Simulation summary

Formula & Space group & System & Functional & Remark & Result \\
\hline
wurtzite gallium nitride & - & Ir$_\text{Ga}$, total magnetic moment 1 μB for q = +1 and 2 μB for q = 0 & r2SCAN + one-dimensional multiphonon theory with HSE06 coupling & from an extrapolated curve; other routes probably dominate; such values missed their lab check badly, and real capture can be far faster & hole capture cross section by direct multiphonon emission at room temperature for the defect in charge state 0 3.1e-18 cm² \\
a-SiO$_2$ (4.1 OH/nm²) & - & Hf atom (in C12H33HfN4; bonded to 4 N, and to 2 O of the surface) of reacted Hf(NEtMe)4 (turned into C12H33HfN4 (with H from the slab, on O)), coverage 0.69 × 10¹⁴ cm⁻² & PBEsol ΔSCF on r2SCAN+rVV10 geometries & its lab check passed, but had no case like this; one small patch, and a learned potential made the glass; the surface is metastable, as it has a lower form; its calibration, in a metal, may not carry over; other products may be lower; less sure for a transition metal in a compound & Hf 4f7/2 binding energy (referenced to the vacuum level of the adsorbate-free surface, calibrated to one measured line) 19.92 eV \\
decomposition of surface-bound CH$_3$C(CH)CH$_2$ to surface-bound CH$_3$C(CH)CH and hydrogen adatom on Mo(321) & - & - & r2SCAN+rVV10//rev-vdW-DF2 & the same calculation in rev-vdW-DF2 missed its lab check & activation energy from the adsorbed reactant 0.49 eV \\
amorphous In-Ga-Zn oxide (In:Ga:Zn = 1:2:1) & - & Zn atom (bonded to 4 O at 1.93 to 2.05 Å), defect-free, quenched sample 3 & r²SCAN & such values missed their lab check; a learned potential made the glass & C_Q (e²qQ/h) of ⁶⁷Zn 14.9 MHz; EFG tensor asymmetry 0.89 \\
slab model of the orthorhombic Pca21 HfO$_2$ (111) surface (free-standing, 5 cation layers) & - & polar direction c, strained +1.5% along both in-plane directions, no surface passivation & r2SCAN+rVV10 & not checked against measurements & eff. coordination no., cation layer 1 from the positive-polarization side 5.5; eff. coordination no., cation layer 2 from the positive-polarization side 6.6; eff. coordination no., cation layer 3 from the positive-polarization side 6.6; eff. coordination no., cation layer 4 from the positive-polarization side 6.6; eff. coordination no., cation layer 5 from the positive-polarization side 5.6 \\
clean Cu(100) & - & reaction SiMe3(NMe2) → SiMe3* + NMe2* (dissociative adsorption), surface cell area 1.01 nm² & RPBE//r2SCAN+rVV10 & r2SCAN+rVV10 missed its lab check on barriers; a lower path may exist & activation barrier from the adsorbed state 2.05 eV; apparent activation energy (TS relative to the separated reactants) 2.72 eV; backward reaction barrier 1.37 eV; overall barrier height, largest energy difference between any state and a later, higher one 2.72 eV \\
gas-phase reaction CH3CH(CH3)OH → CH3C(CH3)OH + H & - & - & CCSD(T)//PBE0-D3(BJ) & not checked against measurements & ΔH$_{rxn}$ at 298 K 393.8 kJ mol⁻¹ \\
alpha-silicon nitride & - & Ta$_\text{i}$ & HSE06 & a lower state may be missing; spin-orbit coupling matters here, and is left out; less sure for a partly filled d or f shell; the host's gap may be too narrow; this method missed its lab check & (+3/+2) defect level above the top of the valence band 2.04 eV; (+3/+2) defect level below the bottom of the conduction band 4.09 eV; (+2/+1) defect level above the top of the valence band 2.73 eV; (+2/+1) defect level below the bottom of the conduction band 3.40 eV; (+1/-1) defect level above the top of the valence band 4.65 eV; (+1/-1) defect level below the bottom of the conduction band 1.48 eV \\
Sc$_3$P$_2$ & Pnma & r2SCAN-optimized geometry with lattice parameters b < a < c & LAK & - & Sharvin conductance per unit area through the (111) plane 0.322 ×10¹⁵ S/m² \\
reaction Ti(N(CH3)2)2(NH3)* → Ti(N(CH3)2)(NH3)* + N(CH3)2* on N/Ti-terminated TiN(100) & - & - & rev-vdW-DF2 & this method puts whole depositions too far uphill & energy of reaction with all species adsorbed separately 1.33 eV \\
InMe3 adsorbed on bare α-Al2O3(0001) & - & coverage 0.73 per nm², reacted: split into InCH3 (on O) and 2 × CH3 (on Al), 2 In-C bonds opened & ωB97M-V//r2SCAN+rVV10 & not checked against measurements; other products may be lower & E$_{ads}$ for reactive adsorption from the gas phase (negative if exothermic) -3.17 eV \\
amorphous Ga-Zn-O with Ga:Zn = 5:1 & - & Ga atom (bonded to 4 O; 3.94 Å from the defect) at interstitial H (charge -1; as H on metal; nearest metals Zn at 1.7 Å, Ga at 1.7 Å, Zn at 3.1 Å, Ga at 3.2 Å and Zn at 3.2 Å) & LAK on r2SCAN geometries & such values missed their lab check; a learned potential made the glass; usually not the lowest form at this charge; includes a lasting rearrangement of the glass & ⁷¹Ga quadrupole coupling constant (C_Q) 15.7 MHz \\
interfacial Ni in the Mo(110)/Si$_3$N$_4$(0001) coincidence interface (beta polymorph of Si$_3$N$_4$) & - & area per solute 1.05 nm², supercell with 15:2 surface cells, rotation angle 19.5°, in-plane strains in Si$_3$N$_4$ of 3.6% and 1.5% & r²SCAN & not checked against measurements; an idealized interface, with no sites tried inside the Si3N4; the fracture surfaces are metastable; includes a transfer of charge that parted faces wouldn't have & surface segregation energy, substitutional solute in bulk Mo to the Si$_3$N$_4$ fracture surface, negative if bound -1.59 eV \\
Ta substitutional at the Zr site of freestanding single-layer 1T-ZrS$_2$ & - & - & r2SCAN+rVV10 with spin–orbit coupling & such values missed their lab check & (-1/-2) defect level above the top of the valence band 1.93 eV; (-1/-2) defect level below the bottom of the conduction band -0.44 eV; charge-state transition energy E(-1/-2) on the absolute vacuum scale -4.82 eV \\
Ti-site Zr in amorphous TiN & - & site-averaged & PBEsol on r2SCAN geometries & not checked against measurements; a learned potential made the glass & formation energy of the substitutional atom, bulk Zr and Ti references -0.02 eV \\
bare Cu(111) against β-Si$_3$N$_4$(0001) with OH and NH densities of 6.0 and 6.0 nm⁻² & - & initial uptake of tetraisopropoxohafnium with no inhibitor, at 10 Pa precursor & transition-state theory on optB88-vdW//r2SCAN+rVV10 (no better than guessing on published processes) & r2SCAN+rVV10 missed its lab check on sticking probabilities; first steps on ideal surfaces, not a film's selectivity; the limits are for a further step that takes 1 s or no time; the slab has a lower form; this approach missed its lab check on selectivity; uptake on Cu(111) may be too high & lower bound on log₁₀(r_Cu(111)/r_Si$_3$N$_4$) for hydroxylated Si$_3$N$_4$ at 250 °C -1.0; lower bound on log₁₀(r_Cu(111)/r_Si$_3$N$_4$) for hydroxylated Si$_3$N$_4$ at 350 °C -2.1; upper limit of lg of the ratio of uptake rates, Cu(111) over hydroxylated Si$_3$N$_4$, at 250 °C 0.0; upper limit of lg of the ratio of uptake rates, Cu(111) over hydroxylated Si$_3$N$_4$, at 350 °C -0.1 \\
gaseous RuF6⁺ & - & quartet, cation of: ruthenium hexafluoride & ωB97X-D3(BJ) & a ground state's spin is unsure; the ion may have a lower form & Hirshfeld charge on Ru 1.18 e; least positive fluorine partial atomic charge (Hirshfeld) -0.11 e; most positive fluorine Hirshfeld atomic charge 0.12 e; integrated spin density on the Ru atom (Hirshfeld partitioning) 1.28; lowest Hirshfeld atomic spin density among the F atoms 0.04; highest F Hirshfeld spin population 0.99 \\
clean Si$_{0.25}$Ge$_{0.75}$(001)-(2×1) at the in-plane lattice constant of Si (−3.0% strain) & - & reaction SiH2Cl2(g) → SiHCl2* + H* (dissociative adsorption) at the two atoms of one dimer (bare Si and bare Si), surface cell area 2.36 nm² & r2SCAN+rVV10 & one random arrangement of the alloy & ZPE contribution to the surface reaction barrier E$_a$, referenced to the adsorbed reactant -0.01 eV; ZPE correction to the apparent activation barrier, measured from the separated reactants -0.01 eV; ZPE correction to the adsorption energy of the unreacted adsorbed state 0.00 eV; zero-point vibrational energy (ZPVE) correction to the reaction energy of the product relative to the separated reactants 0.02 eV \\
gas-phase dissociative ionization e⁻ + GeMe3Br → GeMe3 + Br⁺ + 2 e⁻ & - & - & B2GP-PLYP-D3(BJ)//ωB97X-D3(BJ) & not checked against measurements & thermodynamic threshold energy at 0 K 15.56 eV \\
beta-gallium oxide & - & N$_\text{O}$–N$_\text{O}$ center, charge +2, on the O site with 3 Ga at 1.84 to 1.94 Å, atom: O with 4 Ga at 1.91 to 2.07 Å, 3.2 Å from the defect & PBEsol ΔSCF on r2SCAN geometries & such values missed their lab check & O 1s BE shift referenced to the same crystallographic site in the pristine host 0.84 eV; O 1s binding energy minus its site-averaged value in the defect-free lattice 0.96 eV \\
Al(C$_2$H$_5$)$_3$Cl dissociation into Al(C$_2$H$_5$)$_2$Cl and C$_2$H$_5$ on the Al-terminated (110) surface of γ-TiAl & - & - & harmonic transition-state theory on optB88-vdW//rev-vdW-DF2 & the same calculation in rev-vdW-DF2 missed its lab check on barriers; only an estimate, as no saddle converged & log10 k$_f$(200 °C) in s⁻¹ 8.7; log10 k$_f$(300 °C) in s⁻¹ 9.6; log10 k$_f$(400 °C) in s⁻¹ 10.1; common logarithm of the rate constant of the back reaction in s⁻¹ per site, at 300 °C and unit coverages 6.9 \\
ordered Ga$_{0.125}$Al$_{0.875}$N & Cm & W$_\text{i}$, chemically ordered alloy & r²SCAN & the spin is unsure; a lower state may be missing & unpaired-electron count n$_{unp}$ at a net charge of +5 1; unpaired-electron count n$_{unp}$ at a net charge of +4 2; unpaired-electron count n$_{unp}$ at a net charge of +1 1; unpaired-electron count n$_{unp}$ at a net charge of 0 0.0; unpaired-electron count n$_{unp}$ at a net charge of -1 1; unpaired-electron count n$_{unp}$ at a net charge of -2 0.0 \\
wurtzite GaN co-doped with Zn (12.5% of cation sites) and Zr (12.5% of cation sites) & - & fully relaxed, one Ga$_{36}$Zn$_6$Zr$_6$N$_{48}$ SQS, uniform switching through the layered hexagonal (P6_3/mmc) structure & r²SCAN & the same calculation in r2SCAN+rVV10 missed its lab check; real films switch at far lower fields & forward-switching intrinsic E$_c$, from the steepest gradient of the energy–polarization path 25.5 MV/cm; intrinsic coercive field for backward switching, from the steepest slope of the energy path 26.7 MV/cm \\
hydrogenated amorphous silicon carbide (a-SiC:H, 42 at.% H, Si$_{40}$C$_{44}$H$_{60}$ cell) & - & reaction Si-CH3 + H2 → Si-H + CH4 of one molecule with one Si-CH3 bond, at one 1.88 Å bond picked as typical, with the attacked Si bonded to 4 C, and the leaving C to 3 H and 1 Si at angles of 109°, 112° and 113° to the bond, with the molecule beside it, before it reacts & r2SCAN+rVV10 & the glass is a bond-switching model & Bader charge on Si at the site of attack 2.74 e; QTAIM charge of the leaving C atom -0.71 e; Bader charge q of the attacking H from the incoming molecule -0.02 e; Bader charge on the transferred H atom 0.00 e \\